Computed values

| compound | system | functional | remark | result |
|---|---|---|---|---|
| substitutional F at the O site in amorphous In2O3 | at an O site originally bonded to In at 2.12 Å, In at 2.15 Å, In at 2.17 Å, In at 2.47 Å | HISS | a learned potential made the glass; not checked against measurements; one site in one model | reaction energy of filling the O vacancy (negative if favourable) (from ½F2, charge 0 when empty and +1 when filled, Fermi level at the conduction band minimum) -4.86 eV; reaction energy of filling the O vacancy (negative if favourable) (from ½F2, charge +2 when empty and +1 when filled, Fermi level at the conduction band minimum) -4.68 eV |
| SiO2 on the Si3N4 substrate in model 2 | N atom (bonded to 3 Si at 1.73 to 1.77 Å; 3.2 Å from the defect's centre; 5.2 Å into the amorphous Si3N4 from the interface) at a Si dangling bond (backed by three N) (charge -1; 5.4 Å into the amorphous Si3N4 from the interface) in a stack | r²SCAN ΔSCF on HSE06 geometries | atoms' shifts narrowly missed their lab check; one small model of the interface; the defect has rebonded away from its first site | core-level N 1s binding-energy shift (relative to the same atom without the defect) -0.22 eV |
| one Li atom on a free-standing pristine NbS2 monolayer with the trigonal prismatic 1H structure | - | r²SCAN+rVV10 on rev-vdW-DF2 geometries | not checked against measurements; noisy, as this method makes the sheet falsely magnetic | barrier to pass through the sheet from where it lands 4.65 eV |
| hydrogen transfer from adsorbed SiH3 to the Si-terminated (10-11) surface of hexagonal MoSi2 to form adsorbed SiH2 | - | RPBE//rev-vdW-DF2 | not checked against measurements | reaction energy (each species adsorbed separately) -0.40 eV |
| SiBr2I* dissociation into SiBr2* and I* on the Si-terminated C49-TiSi2(021) surface (a < c < b) | - | harmonic transition-state theory on RPBE//rev-vdW-DF2 | the surface itself rearranges; a bond is so stretched that an adsorbate may be little more than its pieces; a lower path, on which other bonds change too, may exist; the barrier may be far too high, as the path may not begin at the reactant's lowest pose | log10 of the forward rate constant in s⁻¹ (200 °C) 12.0; log10 of the forward rate constant in s⁻¹ (300 °C) 12.2; log10 of the forward rate constant in s⁻¹ (400 °C) 12.4 |
| the gas-phase reaction Co(iPr-amd)2 → Co(iPr-amd) + iPr-amd | iPr-amd: N,N'-diisopropylacetamidinato | r²SCAN-D4//PBE0-D3(BJ) | not checked against measurements | bond dissociation enthalpy at 298 K 396.4 kJ/mol |
| β-Si3N4(0001) with NH2 and NH coverages of 6.0 and 6.0 nm⁻² | band of the rock of CH3 bonded to N (mixed with the antisymmetric N-C stretch of CH3 bonded to N; the 2nd highest in wavenumber of 3 such; 10 modes per cell) at the reacting site after the step N-H* + Hf(NMe2)4 → N-Hf(NMe2)3* + HNMe2, 1.5 nm² cell | PBEsol | not checked against measurements; the product may have lower forms; rough, from few k-points | infrared intensity (per cell, summed over both in-plane directions) 84 km/mol |
| non-crystalline silicon oxycarbide containing 9 atom % C but no H (simulation cell Si42C10O64) | reaction Si-O + H2 → Si-H + H-O of one molecule with one Si-O bond, mean over 3 typical bonds | r²SCAN on r²SCAN+rVV10 geometries | the same calculation in r2SCAN+rVV10 missed its lab check on reaction energies; the glass is a bond-switching model; at some sites the attacked bond doesn't fully break | reaction energy (from the free gas and the empty glass, negative if favourable) 1.68 eV |